rev-vdW-DF2 predicts that splitting of HfH(NH)* into HfH* + NH* on the mixed hafnium/nitrogen-terminated HfN(100) surface (remark: this method puts whole depositions too far uphill) has a reaction energy (each species adsorbed separately) of 2.25 eV.
LDA + Kubo-Greenwood on PBEsol geometries predicts that randomly placed Al atoms on Si sites in CoSi2 (Fm-3m) (2.9 per 100 lattice sites, or 4% of the Si sites, atoms at rest, averaged over directions) (remark: the extrapolation to zero broadening is over 20% unsure) has a residual resistivity of 3.8 μΩ cm and a residual resistivity per defect concentration of 1.3 μΩ cm per % of sites.
PBEsol + non-self-consistent spin-orbit coupling on rescaled r2SCAN geometries predicts that a free-standing 1.38 nm thick (010) film of PdSi (Pnma) (8 atomic layers, 300 K, current along [100]) (remark: not checked against measurements) has a ballistic conductance per width (Fermi level shifted by -0.2 eV) of 7.67 G₀/nm, a ballistic conductance per width (Fermi level shifted by -0.1 eV) of 8.36 G₀/nm, a ballistic conductance per width (Fermi level shifted by +0.1 eV) of 8.45 G₀/nm and a ballistic conductance per width (Fermi level shifted by +0.2 eV) of 9.27 G₀/nm.
rev-vdW-DF2 gives W(CO)6 adsorbed on bare Pt(111) (coverage 0.94 per nm², intact) (remark: at best metastable, as a reacted form is lower in r2SCAN+rVV10) a shortest bond from adsorbate C to surface Pt of 1.97 Å.
DD-PBE0 on HSE06 geometries predicts that a defect pair of Al-site Hf and Al-site Zn in α-aluminum(III) oxide (charge +1, spin 1/2, about C1 symmetry, nucleus: Zn with 6 O at 1.91 to 2.19 Å, part of the defect, 1.95 Å from the atom with the most spin) (remark: HSE06, which gave the structure, may spread the hole too far) has a quadrupole coupling eQVzz/h of ⁶⁷Zn of 36.4 MHz and a net spin on the atom (in its Voronoi cell) of 0.099 electrons.
rev-vdW-DF2 gives the band of the antisymmetric deformation of CH3 bonded to N (the lower in wavenumber of 2 such; one mode per cell) at the reacting site after the step SiMe3(NMe2) → SiMe3* + NMe2* on Cu(111) with no preadsorbed species (0.9 nm² per periodic cell) (remark: not checked against measurements; the product may have lower forms) an infrared intensity (per cell, field normal to the surface) of 0.0 km/mol.
harmonic transition-state theory on r2SCAN+rVV10//rev-vdW-DF2 predicts that the reaction Al(MeCp)I* → AlI* + (MeCp)* on Al-terminated D023-ZrAl3(110) (remark: the same calculation in rev-vdW-DF2 missed its lab check on barriers) has a log10 of the forward rate constant in s⁻¹ (200 °C) of 7.5, a log10 of the forward rate constant in s⁻¹ (300 °C) of 8.3, a log10 of the forward rate constant in s⁻¹ (400 °C) of 8.9 and a log10 of the backward rate constant in s⁻¹ (300 °C, per site at unit coverages) of 9.7.
r2SCAN with HSE06 band edges predicts that Cr on Zr's site in ZrSiO4 (I41/amd) (remark: less sure for a partly filled d or f shell; the carriers may be the host's own; a charge may not be stable; the host's gap may be too narrow; this method missed its lab check) has a transition level above valence band (+2/+1) of 0.36 eV and a transition level below conduction band (+2/+1) of 6.09 eV.